We ran rev-vdW-DF2 on r2SCAN+rVV10 geometries on one CH$_4$ on free-standing 1L h-BN with a ring hexavacancy (6 edge atoms, one H each) (remark: r2SCAN+rVV10 missed its lab check on the few such cases measured; partly strain, at r2SCAN+rVV10's lattice constant) and found that its energy of the penetration transition state with respect to the free gas is 1.86 eV and its barrier to pass through the sheet from its deepest physisorption well is 1.98 eV.

When one N2 molecule on free-standing graphene with a divacancy whose 4 rim atoms are replaced by O is calculated with HSE06-D3(BJ) on r2SCAN+rVV10 geometries (remark: r2SCAN+rVV10 missed its lab check on the few such cases measured; partly strain, at r2SCAN+rVV10's lattice constant), the energy of the penetration transition state with respect to the free gas is 4.83 eV and the activation barrier E$_a$ for the physisorbed species to penetrate the sheet is 4.96 eV.